First-principles data

Cs2PdI2Br4 [Imm2] by HSE → calculated least direct gap 0.84 eV